Relaxed structures from a DFT study of interstitial Li at the Si core of the basal 90° Shockley partial in SiC (P63mc)

They can include metastable forms and reference structures, such as a clean host or a free molecule. Learned potentials proposed many of the starting structures, and made any amorphous part.

The defect in the dipole's cell (C448LiSi448, charge +3), relaxed in r2SCAN:
897
Lattice="19.5527 -20.1928 -1.5565 17.7566 20.1928 1.5522 0 0 12.3107" pbc="T T T"
Si 8.975 -2.385 -0.184
C 8.89 -5.501 -0.062
Si 24.608 -2.079 -0.054
C 17.576 -17.965 -0.005
Si 19.375 -17.339 -0.002
C 19.452 -15.448 -0.006
Si 15.941 -14.789 -0.003
Si 21.244 -14.823 -0.008
C 15.968 -12.904 -0.007
C 21.281 -12.92 -0.011
Si 14.206 -12.269 -0.007
Si 19.511 -12.288 -0.01
Si 24.853 -12.317 -0.018
C 14.203 -10.4 -0.011
C 19.519 -10.396 -0.011
C 24.866 -10.4 -0.014
Si 12.428 -9.785 -0.013
Si 17.74 -9.766 -0.01
Si 23.084 -9.762 -0.012
Si 28.437 -9.776 -0.015
C 12.411 -7.915 -0.018
C 17.719 -7.873 -0.011
C 23.078 -7.843 -0.01
C 28.446 -7.838 -0.01
Si 8.883 -7.348 -0.035
Si 14.169 -7.28 -0.012
Si 19.485 -7.244 -0.011
Si 24.861 -7.214 -0.01
Si 30.244 -7.224 -0.013
C 14.13 -5.405 -0.009
C 19.432 -5.351 -0.011
C 24.841 -5.275 -0.003
C 30.27 -5.299 -0.014
Si 10.644 -4.884 -0.019
Si 5.41 -4.809 -0.02
Si 15.871 -4.747 -0.008
Si 21.186 -4.709 -0.021
Si 26.674 -4.687 -0.045
Si 32.098 -4.707 -0.005
C 10.653 -3.055 -0.009
C 5.49 -2.924 -0.017
C 15.774 -2.857 -0.001
C 21.091 -2.811 -0.017
C 32.178 -2.796 -0.005
Si 13.986 -2.253 0.002
Si 3.792 -2.237 0.014
Si 19.258 -2.196 -0.009
Si 30.406 -2.151 -0.008
C 13.786 -0.366 0.027
C 19.062 -0.311 -0.008
C 30.676 -0.25 -0.004
C 36.006 -0.304 0.003
C 26.606 -2.671 0.051
C 4.053 -0.344 0.076
Si 5.934 0.244 0.126
Si 11.99 0.229 0.071
Si 27.209 0.574 0.373
Si 9.405 0.204 1.202
C 8.072 -3.025 1.363
Si 25.098 0.548 1.399
C 8.967 2.095 1.414
C 20.229 -17.979 1.54
C 22.117 -15.465 1.533
C 16.804 -15.432 1.533
Si 23.92 -14.853 1.524
Si 18.586 -14.806 1.532
C 13.324 -12.88 1.531
C 18.621 -12.912 1.53
C 23.952 -12.939 1.523
Si 16.857 -12.278 1.53
Si 22.178 -12.298 1.527
C 11.548 -10.407 1.527
C 16.858 -10.397 1.529
C 22.19 -10.393 1.528
C 27.54 -10.412 1.523
Si 9.771 -9.799 1.523
Si 15.083 -9.773 1.529
Si 20.404 -9.768 1.529
Si 25.761 -9.767 1.525
C 9.764 -7.939 1.511
C 15.062 -7.892 1.526
C 20.386 -7.866 1.529
C 25.765 -7.834 1.528
Si 11.529 -7.321 1.526
Si 16.821 -7.256 1.529
Si 22.156 -7.247 1.528
Si 27.553 -7.211 1.533
C 6.257 -5.453 1.517
C 11.509 -5.462 1.53
C 16.772 -5.371 1.531
C 22.088 -5.345 1.528
C 27.561 -5.267 1.542
Si 8.03 -4.873 1.458
Si 13.24 -4.785 1.529
Si 18.521 -4.726 1.53
Si 23.824 -4.732 1.528
Si 29.401 -4.67 1.539
Li 25.672 -3.43 1.544
C 2.889 -2.869 1.545
C 13.168 -2.895 1.541
C 18.414 -2.832 1.531
C 23.796 -2.78 1.525
C 29.48 -2.765 1.546
Si 6.373 -2.356 1.528
Si 11.395 -2.31 1.526
Si 16.606 -2.215 1.539
Si 21.929 -2.171 1.524
Si 33.134 -2.186 1.543
C 21.715 -0.29 1.514
C 33.374 -0.288 1.531
Si 19.893 0.334 1.531
Si 35.18 0.338 1.542
C 14.383 2.178 1.549
C 19.727 2.223 1.536
C 24.914 2.388 1.545
Si 5.182 2.796 1.547
Si 10.752 2.755 1.516
Si 16.151 2.823 1.544
Si 21.461 2.877 1.535
C 5.247 4.697 1.538
C 10.688 4.659 1.531
C 16.068 4.713 1.541
C 21.395 4.755 1.54
Si 7.056 5.303 1.51
Si 12.469 5.312 1.539
Si 17.834 5.358 1.54
Si 23.14 5.417 1.548
C 7.077 7.228 1.528
C 12.444 7.225 1.541
C 17.798 7.252 1.542
C 23.118 7.289 1.545
C 28.425 7.327 1.544
Si 10.656 7.846 1.538
Si 16.012 7.869 1.543
Si 21.338 7.895 1.543
Si 26.649 7.927 1.547
C 10.66 9.768 1.543
C 16.008 9.765 1.545
C 21.329 9.769 1.542
C 26.643 9.781 1.538
Si 14.232 10.397 1.545
Si 19.557 10.399 1.544
Si 24.866 10.391 1.54
C 14.253 12.307 1.549
C 19.572 12.289 1.546
C 24.866 12.255 1.536
Si 16.045 12.926 1.549
Si 21.348 12.902 1.544
C 21.39 14.783 1.545
Si 27.728 -2.067 1.606
C 11.156 -0.421 1.593
C 1.342 -0.316 1.558
C 16.395 -0.33 1.556
Si 3.154 0.303 1.573
Si 14.568 0.286 1.582
Si 29.952 0.407 1.575
C 3.351 2.195 1.555
C 30.087 2.29 1.569
Si 31.864 2.905 1.562
Si 26.654 3.016 1.605
C 31.919 4.781 1.551
C 26.662 4.858 1.572
Si 28.423 5.472 1.555
C 16.098 14.823 1.553
Si 17.898 15.449 1.553
C 18.005 17.347 1.56
Si 16.262 17.991 1.56
C 28.181 -0.223 1.731
C 6.744 -0.521 1.761
C 8.276 -0.525 2.473
Si 8.808 -2.355 2.907
Si 8.882 -7.335 3.046
C 8.879 -5.477 3.021
Si 10.617 -4.829 3.05
C 30.83 -0.251 3.048
C 24.407 -0.215 2.991
Si 22.54 0.378 3.043
Si 7.942 2.717 2.973
C 7.953 4.641 3.027
C 17.572 -17.964 3.076
Si 19.369 -17.339 3.077
C 19.449 -15.447 3.072
Si 15.951 -14.777 3.072
Si 21.241 -14.822 3.07
C 15.975 -12.896 3.071
C 21.28 -12.92 3.067
Si 14.209 -12.271 3.071
Si 19.51 -12.288 3.069
Si 24.855 -12.318 3.06
C 14.205 -10.403 3.069
C 19.518 -10.396 3.069
C 24.867 -10.4 3.064
Si 12.431 -9.789 3.066
Si 17.739 -9.767 3.069
Si 23.084 -9.763 3.067
Si 28.436 -9.774 3.065
C 12.418 -7.925 3.06
C 17.718 -7.874 3.069
C 23.077 -7.844 3.067
C 28.446 -7.836 3.074
Si 14.172 -7.281 3.064
Si 19.484 -7.245 3.07
Si 24.86 -7.215 3.066
Si 30.243 -7.22 3.078
C 14.133 -5.406 3.064
C 19.431 -5.352 3.07
C 24.839 -5.28 3.061
C 30.268 -5.294 3.09
Si 5.41 -4.815 3.067
Si 15.871 -4.745 3.07
Si 21.184 -4.71 3.076
Si 26.669 -4.688 3.136
Si 32.1 -4.707 3.081
C 5.496 -2.938 3.075
C 10.575 -2.935 3.057
C 15.772 -2.852 3.076
C 21.087 -2.814 3.064
C 32.192 -2.807 3.09
C 26.59 -2.694 3.079
Si 3.786 -2.247 3.085
Si 13.978 -2.246 3.084
Si 19.257 -2.196 3.069
Si 24.634 -2.07 3.095
Si 30.435 -2.118 3.09
C 13.701 -0.365 3.139
C 3.969 -0.348 3.116
C 19.057 -0.313 3.066
C 36.003 -0.303 3.091
Si 0.51 0.322 3.103
Si 17.246 0.314 3.082
Si 32.577 0.363 3.078
C 6.066 2.132 3.07
C 11.663 2.12 3.086
C 17.071 2.205 3.079
C 22.351 2.255 3.075
C 32.711 2.254 3.088
C 27.526 2.384 3.141
Si 2.489 2.831 3.098
Si 13.452 2.782 3.089
Si 18.82 2.848 3.075
Si 24.061 2.943 3.094
Si 34.491 2.875 3.087
Si 29.278 3.012 3.102
C 13.377 4.68 3.08
C 18.741 4.732 3.078
C 24.029 4.806 3.095
C 29.299 4.855 3.086
Si 9.759 5.274 3.066
Si 15.156 5.335 3.081
Si 20.495 5.381 3.079
Si 31.071 5.445 3.089
Si 25.775 5.462 3.104
C 9.758 7.206 3.076
C 15.123 7.238 3.082
C 20.463 7.266 3.081
C 25.767 7.32 3.089
Si 7.979 7.854 3.07
Si 13.334 7.856 3.082
Si 18.681 7.881 3.081
Si 23.99 7.916 3.084
Si 29.31 7.929 3.084
C 13.334 9.765 3.084
C 18.673 9.767 3.082
C 23.982 9.776 3.079
Si 11.557 10.408 3.083
Si 16.9 10.398 3.084
Si 22.209 10.397 3.081
C 11.572 12.337 3.088
C 16.92 12.298 3.087
C 22.217 12.274 3.082
Si 13.374 12.941 3.088
Si 18.702 12.919 3.086
Si 23.99 12.874 3.074
C 13.418 14.846 3.092
C 18.755 14.809 3.09
Si 20.542 15.429 3.087
Si 15.233 15.461 3.093
C 15.335 17.362 3.097
Si 18.915 17.979 3.1
Si 5.766 0.241 3.15
Si 11.819 0.22 3.188
Si 27.879 0.581 3.444
Si 8.339 0.214 4.295
C 8.058 -3.005 4.497
Si 29.972 0.545 4.49
C 8.796 2.082 4.504
C 20.224 -17.978 4.616
Si 22.037 -17.359 4.616
C 22.115 -15.464 4.608
C 16.8 -15.435 4.612
Si 23.919 -14.852 4.599
Si 18.584 -14.808 4.612
C 13.32 -12.888 4.609
C 18.62 -12.913 4.609
C 23.951 -12.939 4.599
Si 16.856 -12.278 4.61
Si 22.177 -12.298 4.605
C 11.548 -10.408 4.605
C 16.858 -10.397 4.609
C 22.19 -10.394 4.606
C 27.54 -10.413 4.6
Si 9.772 -9.801 4.598
Si 15.083 -9.772 4.607
Si 20.408 -9.763 4.607
Si 25.761 -9.765 4.604
C 9.765 -7.942 4.584
C 15.061 -7.89 4.606
C 20.393 -7.859 4.607
C 25.763 -7.832 4.607
Si 11.527 -7.318 4.59
Si 16.821 -7.255 4.608
Si 22.167 -7.227 4.608
Si 27.553 -7.212 4.62
C 6.258 -5.459 4.599
C 11.508 -5.456 4.582
C 16.771 -5.37 4.609
C 22.127 -5.323 4.605
Si 8.021 -4.865 4.557
Si 13.247 -4.796 4.603
Si 18.52 -4.726 4.61
Si 23.899 -4.671 4.608
Si 29.36 -4.619 4.619
C 2.89 -2.863 4.626
C 13.182 -2.917 4.612
C 18.414 -2.832 4.609
C 23.799 -2.76 4.61
C 29.34 -2.634 4.612
Si 11.414 -2.363 4.626
Si 6.377 -2.297 4.611
Si 16.608 -2.215 4.615
Si 21.932 -2.167 4.605
Si 33.139 -2.18 4.621
C 16.41 -0.33 4.621
C 21.7 -0.288 4.575
C 33.363 -0.285 4.628
Si 14.594 0.288 4.639
Si 19.887 0.335 4.599
Si 35.165 0.339 4.631
Si 25.109 0.408 4.59
C 3.364 2.189 4.64
C 14.399 2.18 4.622
C 19.719 2.223 4.613
C 24.955 2.295 4.625
C 30.141 2.391 4.627
Si 10.683 2.682 4.599
Si 5.202 2.781 4.631
Si 16.159 2.826 4.619
Si 21.452 2.876 4.612
Si 31.895 2.944 4.625
C 10.655 4.618 4.611
C 5.254 4.687 4.618
C 16.072 4.714 4.618
C 21.391 4.756 4.617
C 26.659 4.845 4.644
C 31.938 4.809 4.624
Si 7.063 5.29 4.589
Si 12.452 5.292 4.616
Si 17.837 5.359 4.618
Si 23.132 5.429 4.621
Si 28.422 5.462 4.631
C 7.079 7.22 4.605
C 12.436 7.214 4.618
C 17.8 7.253 4.62
C 23.113 7.297 4.621
C 28.424 7.321 4.625
Si 10.654 7.847 4.615
Si 16.014 7.869 4.62
Si 21.336 7.898 4.62
Si 26.649 7.928 4.624
C 10.659 9.769 4.62
C 16.009 9.765 4.622
C 21.327 9.771 4.62
C 26.643 9.781 4.616
Si 14.233 10.399 4.623
Si 19.556 10.4 4.622
Si 24.867 10.393 4.617
C 14.254 12.309 4.626
C 19.571 12.289 4.624
C 24.867 12.259 4.613
Si 16.045 12.927 4.627
Si 21.347 12.902 4.622
C 16.099 14.823 4.631
C 21.389 14.782 4.624
Si 17.898 15.45 4.631
C 18.006 17.349 4.639
Si 16.262 17.992 4.64
C 27.558 -5.268 4.653
Si 27.394 -2.069 4.671
C 6.593 -0.401 4.691
C 1.354 -0.316 4.652
Si 3.18 0.299 4.674
Si 26.659 2.995 4.658
C 11.025 -0.533 4.836
C 26.879 -0.237 4.772
C 9.483 -0.554 5.513
Si 8.975 -2.385 5.971
Si 15.938 -14.791 6.148
Si 21.243 -14.824 6.148
C 15.966 -12.906 6.148
C 21.281 -12.921 6.145
Si 14.204 -12.272 6.147
Si 19.511 -12.288 6.147
Si 24.853 -12.316 6.137
C 14.202 -10.403 6.146
C 19.52 -10.395 6.146
C 24.865 -10.4 6.142
Si 12.428 -9.785 6.143
Si 17.741 -9.765 6.147
Si 23.083 -9.761 6.144
Si 28.437 -9.777 6.142
C 12.411 -7.915 6.137
C 17.721 -7.873 6.146
C 23.077 -7.844 6.145
Si 8.883 -7.348 6.121
Si 14.169 -7.28 6.144
Si 19.487 -7.242 6.146
Si 24.856 -7.208 6.146
Si 30.243 -7.221 6.141
C 8.89 -5.501 6.093
C 14.13 -5.405 6.147
C 19.437 -5.35 6.146
C 24.831 -5.286 6.148
C 30.269 -5.295 6.141
Si 10.644 -4.884 6.137
Si 5.41 -4.809 6.136
Si 15.871 -4.747 6.149
Si 21.197 -4.707 6.146
Si 32.092 -4.699 6.149
C 10.654 -3.055 6.147
C 5.49 -2.924 6.139
C 21.085 -2.808 6.144
C 32.162 -2.788 6.146
Si 19.258 -2.195 6.149
Si 30.384 -2.118 6.134
C 24.243 -0.255 6.098
C 30.64 -0.222 6.098
Si 22.485 0.362 6.126
Si 32.496 0.375 6.134
C 11.689 2.121 6.142
C 22.342 2.252 6.146
Si 7.953 2.721 6.092
Si 24.049 2.954 6.14
C 7.957 4.644 6.127
Si 9.759 5.278 6.145
Si 7.978 7.854 6.147
C 17.566 -17.965 6.153
Si 19.37 -17.34 6.155
C 19.449 -15.449 6.151
C 28.448 -7.843 6.15
Si 26.618 -4.635 6.191
C 15.775 -2.856 6.154
C 26.564 -2.692 6.233
Si 13.986 -2.253 6.157
Si 3.792 -2.237 6.17
Si 24.641 -2.114 6.17
C 13.786 -0.366 6.181
C 4.053 -0.344 6.232
C 19.061 -0.311 6.15
C 35.994 -0.303 6.17
Si 11.99 0.229 6.226
Si 0.497 0.324 6.18
Si 17.238 0.314 6.164
C 6.098 2.141 6.186
C 17.068 2.205 6.161
C 32.694 2.255 6.164
C 27.51 2.366 6.208
Si 13.464 2.794 6.152
Si 18.819 2.846 6.156
Si 34.484 2.872 6.165
Si 29.267 2.963 6.166
C 13.382 4.687 6.155
C 18.74 4.731 6.157
C 24.024 4.813 6.152
C 29.29 4.824 6.17
Si 15.159 5.338 6.156
Si 20.495 5.38 6.157
Si 31.063 5.434 6.161
Si 25.772 5.464 6.17
C 9.759 7.208 6.153
C 15.125 7.239 6.158
C 20.463 7.266 6.159
C 25.767 7.32 6.165
Si 13.335 7.855 6.156
Si 18.681 7.881 6.159
Si 23.989 7.915 6.16
Si 29.31 7.928 6.161
C 13.336 9.763 6.16
C 18.673 9.767 6.161
C 23.982 9.776 6.156
Si 11.559 10.404 6.16
Si 16.899 10.398 6.162
Si 22.209 10.397 6.159
C 11.578 12.327 6.165
C 16.92 12.298 6.165
C 22.217 12.274 6.159
Si 13.376 12.94 6.167
Si 18.702 12.919 6.164
Si 23.991 12.871 6.154
C 13.422 14.844 6.173
C 18.755 14.81 6.168
Si 20.542 15.432 6.166
Si 15.233 15.461 6.171
C 15.337 17.362 6.178
Si 18.915 17.98 6.182
Si 5.934 0.244 6.282
Si 27.163 0.558 6.461
Si 9.405 0.204 7.357
C 8.072 -3.026 7.519
Si 25.065 0.563 7.549
Si 8.03 -4.874 7.613
C 8.967 2.095 7.569
C 20.226 -17.98 7.695
C 22.116 -15.466 7.688
C 16.797 -15.434 7.689
Si 23.92 -14.853 7.679
Si 18.583 -14.806 7.688
C 13.319 -12.89 7.687
C 18.619 -12.913 7.686
C 23.952 -12.94 7.678
Si 16.854 -12.281 7.685
Si 22.178 -12.298 7.683
C 11.548 -10.409 7.683
C 16.858 -10.399 7.685
C 22.19 -10.394 7.683
C 27.54 -10.415 7.678
Si 9.771 -9.8 7.679
Si 15.083 -9.774 7.684
Si 20.408 -9.763 7.684
Si 25.761 -9.765 7.68
C 9.765 -7.94 7.667
C 15.063 -7.893 7.682
C 20.392 -7.861 7.685
C 25.764 -7.834 7.683
Si 11.529 -7.321 7.682
Si 16.822 -7.256 7.685
Si 22.166 -7.229 7.684
Si 27.552 -7.206 7.688
C 6.257 -5.453 7.673
C 11.509 -5.462 7.685
C 16.772 -5.371 7.686
C 22.122 -5.328 7.684
C 27.562 -5.275 7.698
Si 13.24 -4.785 7.685
Si 18.523 -4.726 7.685
Si 23.89 -4.679 7.686
Si 29.391 -4.674 7.689
C 2.888 -2.869 7.701
C 13.168 -2.895 7.696
C 18.411 -2.832 7.687
C 23.782 -2.777 7.689
C 29.451 -2.765 7.694
Si 6.374 -2.356 7.684
Si 11.395 -2.309 7.681
Si 16.605 -2.215 7.695
Si 21.933 -2.172 7.685
Si 33.112 -2.184 7.692
Si 27.659 -2.128 7.734
C 11.156 -0.421 7.748
C 1.341 -0.316 7.715
C 16.394 -0.33 7.712
C 21.704 -0.289 7.683
C 33.31 -0.283 7.689
Si 3.154 0.303 7.728
Si 14.568 0.286 7.737
Si 19.89 0.334 7.693
Si 35.153 0.341 7.701
Si 29.914 0.413 7.667
C 3.35 2.195 7.711
C 14.383 2.178 7.705
C 19.725 2.223 7.694
C 30.076 2.285 7.708
C 24.902 2.403 7.693
Si 5.182 2.796 7.703
Si 10.752 2.755 7.671
Si 16.151 2.823 7.699
Si 21.46 2.876 7.689
Si 31.859 2.904 7.697
Si 26.638 3.034 7.708
C 5.247 4.697 7.693
C 10.688 4.659 7.687
C 16.068 4.713 7.696
C 21.395 4.755 7.697
C 31.914 4.778 7.703
C 26.659 4.865 7.719
Si 7.056 5.303 7.665
Si 12.469 5.312 7.694
Si 17.835 5.358 7.696
Si 23.139 5.419 7.7
Si 28.423 5.467 7.702
C 7.076 7.227 7.683
C 12.445 7.224 7.696
C 17.798 7.252 7.698
C 23.118 7.29 7.7
C 28.425 7.323 7.701
Si 10.656 7.845 7.694
Si 16.012 7.869 7.698
Si 21.338 7.895 7.698
Si 26.649 7.927 7.702
C 10.66 9.767 7.698
C 16.008 9.764 7.7
C 21.329 9.769 7.698
C 26.644 9.781 7.693
Si 14.232 10.397 7.701
Si 19.557 10.399 7.699
Si 24.866 10.391 7.695
C 14.254 12.307 7.705
C 19.573 12.289 7.702
C 24.866 12.254 7.691
Si 16.045 12.927 7.705
Si 21.348 12.902 7.699
C 16.098 14.824 7.71
C 21.39 14.783 7.701
Si 17.897 15.45 7.709
C 18.002 17.348 7.718
Si 16.258 17.992 7.717
C 28.155 -0.253 7.807
C 6.745 -0.521 7.916
C 8.277 -0.525 8.629
Si 8.809 -2.356 9.062
Si 7.942 2.717 9.128
C 17.566 -17.964 9.229
Si 19.369 -17.339 9.231
C 19.448 -15.448 9.227
Si 15.946 -14.784 9.229
Si 21.241 -14.823 9.225
C 15.969 -12.903 9.226
C 21.279 -12.92 9.222
Si 14.205 -12.274 9.226
Si 19.51 -12.288 9.224
Si 24.855 -12.318 9.214
C 14.204 -10.406 9.223
C 19.519 -10.395 9.223
C 24.867 -10.401 9.219
Si 12.43 -9.79 9.221
Si 17.74 -9.767 9.223
Si 23.084 -9.761 9.221
Si 28.437 -9.777 9.217
C 12.418 -7.925 9.215
C 17.72 -7.874 9.223
C 23.078 -7.844 9.222
C 28.449 -7.844 9.223
Si 8.882 -7.335 9.201
Si 14.171 -7.281 9.219
Si 19.486 -7.243 9.223
Si 24.859 -7.209 9.221
Si 30.244 -7.225 9.23
C 8.879 -5.477 9.176
C 14.133 -5.406 9.219
C 19.435 -5.352 9.224
C 24.838 -5.287 9.222
C 30.271 -5.3 9.237
Si 5.411 -4.815 9.222
Si 10.617 -4.829 9.205
Si 15.871 -4.745 9.225
Si 21.194 -4.709 9.221
Si 32.096 -4.707 9.232
Si 26.627 -4.636 9.215
C 5.496 -2.938 9.23
C 10.576 -2.935 9.212
C 15.771 -2.852 9.232
C 21.078 -2.815 9.219
C 32.17 -2.795 9.243
C 26.591 -2.686 9.229
Si 3.787 -2.247 9.239
Si 13.977 -2.246 9.24
Si 19.254 -2.197 9.225
Si 30.394 -2.155 9.244
Si 24.691 -2.123 9.188
C 19.051 -0.313 9.225
C 35.993 -0.303 9.241
C 24.445 -0.23 9.156
C 30.674 -0.248 9.238
Si 17.243 0.314 9.239
Si 22.545 0.375 9.201
Si 32.552 0.383 9.24
C 6.067 2.131 9.225
C 11.662 2.12 9.242
C 17.071 2.206 9.235
C 22.357 2.254 9.232
C 32.687 2.259 9.246
Si 13.452 2.782 9.244
Si 18.82 2.849 9.231
Si 34.486 2.877 9.242
Si 24.059 2.955 9.242
Si 29.271 2.983 9.228
C 7.953 4.641 9.182
C 13.377 4.68 9.236
C 18.741 4.733 9.234
C 29.287 4.826 9.244
Si 9.759 5.274 9.221
Si 15.155 5.335 9.237
Si 20.495 5.382 9.234
Si 31.063 5.434 9.239
C 9.758 7.205 9.231
C 15.123 7.238 9.237
C 20.463 7.266 9.236
C 25.769 7.318 9.245
Si 7.978 7.853 9.225
Si 13.334 7.855 9.237
Si 18.681 7.882 9.236
Si 23.99 7.915 9.239
Si 29.308 7.927 9.24
C 13.334 9.764 9.24
C 18.673 9.767 9.238
C 23.983 9.775 9.235
Si 11.558 10.408 9.237
Si 16.9 10.399 9.239
Si 22.21 10.397 9.236
C 11.574 12.337 9.241
C 16.92 12.298 9.243
C 22.217 12.274 9.237
Si 13.373 12.943 9.242
Si 18.702 12.919 9.242
Si 23.991 12.873 9.23
C 18.755 14.809 9.246
C 13.416 14.851 9.246
Si 20.542 15.429 9.243
Si 15.229 15.464 9.247
C 13.701 -0.365 9.294
C 3.971 -0.349 9.27
Si 5.767 0.24 9.305
Si 11.819 0.22 9.343
Si 0.507 0.322 9.256
Si 27.573 0.587 9.322
C 27.495 2.379 9.269
Si 2.488 2.831 9.253
C 24.028 4.813 9.251
Si 25.775 5.462 9.257
C 15.32 17.369 9.253
Si 18.914 17.98 9.256
Si 8.34 0.214 10.45
C 9.766 -7.942 10.74
Si 11.527 -7.318 10.745
C 11.507 -5.457 10.738
C 27.562 -5.272 10.745
Si 8.021 -4.865 10.712
C 8.058 -3.005 10.652
C 23.802 -2.763 10.73
Si 21.933 -2.17 10.745
C 21.705 -0.29 10.73
Si 25.125 0.445 10.734
C 8.796 2.082 10.66
Si 7.063 5.29 10.744
C 20.227 -17.978 10.768
Si 22.039 -17.359 10.77
C 22.116 -15.464 10.762
C 16.799 -15.434 10.767
Si 23.919 -14.852 10.754
Si 18.585 -14.807 10.767
C 13.32 -12.889 10.766
C 18.619 -12.913 10.764
C 23.952 -12.939 10.754
Si 16.855 -12.28 10.765
Si 22.178 -12.298 10.759
C 11.549 -10.408 10.759
C 16.857 -10.399 10.762
C 22.191 -10.394 10.76
C 27.54 -10.413 10.755
Si 9.772 -9.801 10.754
Si 15.082 -9.773 10.761
Si 20.408 -9.763 10.762
Si 25.761 -9.766 10.758
C 15.061 -7.891 10.76
C 20.394 -7.859 10.762
C 25.764 -7.833 10.761
Si 16.821 -7.256 10.761
Si 22.168 -7.228 10.76
Si 27.554 -7.216 10.757
C 6.258 -5.459 10.754
C 16.77 -5.371 10.763
C 22.128 -5.323 10.761
Si 13.246 -4.796 10.759
Si 18.519 -4.727 10.761
Si 23.9 -4.672 10.752
Si 29.368 -4.64 10.765
C 2.891 -2.864 10.78
C 13.182 -2.917 10.768
C 18.412 -2.833 10.765
C 29.358 -2.666 10.778
Si 11.414 -2.363 10.782
Si 6.378 -2.297 10.766
Si 16.607 -2.216 10.77
Si 33.134 -2.186 10.774
Si 27.458 -2.089 10.8
C 6.594 -0.401 10.846
C 1.356 -0.317 10.802
C 16.408 -0.33 10.777
C 33.346 -0.284 10.776
Si 3.182 0.298 10.827
Si 14.593 0.288 10.795
Si 19.887 0.335 10.753
Si 35.168 0.34 10.781
Si 30.168 0.545 10.782
C 3.365 2.189 10.794
C 14.398 2.18 10.778
C 19.722 2.223 10.768
C 24.961 2.307 10.778
C 30.085 2.347 10.791
Si 10.683 2.682 10.755
Si 5.203 2.781 10.786
Si 16.158 2.826 10.774
Si 21.455 2.878 10.767
Si 31.892 2.938 10.788
Si 26.663 2.999 10.836
C 10.655 4.618 10.766
C 5.254 4.687 10.773
C 16.072 4.714 10.774
C 21.393 4.756 10.773
C 26.663 4.84 10.798
C 31.92 4.796 10.783
Si 12.452 5.292 10.772
Si 17.837 5.36 10.773
Si 23.134 5.43 10.78
Si 28.424 5.456 10.791
C 7.079 7.219 10.761
C 12.437 7.213 10.774
C 17.8 7.253 10.775
C 23.114 7.297 10.778
C 28.425 7.315 10.78
Si 10.654 7.846 10.77
Si 16.013 7.87 10.775
Si 21.336 7.898 10.776
Si 26.65 7.925 10.781
C 10.66 9.767 10.775
C 16.008 9.765 10.777
C 21.327 9.771 10.775
C 26.644 9.778 10.771
Si 14.233 10.399 10.777
Si 19.556 10.4 10.777
Si 24.867 10.392 10.772
C 14.254 12.31 10.78
C 19.572 12.289 10.78
C 24.867 12.258 10.768
Si 16.045 12.928 10.781
Si 21.347 12.901 10.777
C 16.098 14.826 10.785
C 21.389 14.781 10.779
Si 17.897 15.451 10.785
C 18.002 17.351 10.793
Si 16.256 17.992 10.792
C 27.118 -0.2 10.892
C 11.025 -0.533 10.991
C 9.483 -0.554 11.669
C 24.28 -0.239 12.233
Si 7.953 2.721 12.247
Si 0.504 0.324 12.329
Si 17.238 0.314 12.319
Si 22.494 0.371 12.268
Si 32.559 0.376 12.322
C 6.098 2.141 12.342
C 11.689 2.121 12.298
C 17.069 2.205 12.315
C 22.35 2.254 12.3
C 32.691 2.255 12.323
Si 13.464 2.794 12.308
Si 18.82 2.846 12.31
Si 34.49 2.875 12.324
Si 24.058 2.953 12.311
C 7.957 4.644 12.282
C 13.382 4.687 12.311
C 18.741 4.731 12.312
C 24.028 4.81 12.31
C 29.291 4.822 12.329
Si 9.759 5.278 12.301
Si 15.158 5.338 12.311
Si 20.495 5.381 12.313
Si 31.061 5.434 12.328
Si 25.778 5.457 12.335
C 9.759 7.208 12.308
C 15.125 7.239 12.313
C 20.463 7.266 12.314
C 25.769 7.315 12.32
Si 7.979 7.854 12.302
Si 13.335 7.854 12.311
Si 18.681 7.882 12.315
Si 23.991 7.914 12.317
Si 29.309 7.928 12.317
C 13.336 9.763 12.314
C 18.672 9.767 12.316
C 23.983 9.775 12.312
Si 11.559 10.404 12.315
Si 16.899 10.398 12.317
Si 22.21 10.396 12.314
C 11.578 12.327 12.32
C 16.92 12.298 12.32
C 22.217 12.273 12.314
Si 13.375 12.939 12.321
Si 18.702 12.919 12.319
Si 23.991 12.871 12.309
C 13.421 14.846 12.325
C 18.755 14.81 12.323
Si 20.542 15.432 12.321
Si 15.233 15.461 12.326
C 15.333 17.365 12.331
Si 18.916 17.98 12.335
C 27.51 2.377 12.384
Si 29.255 2.966 12.365
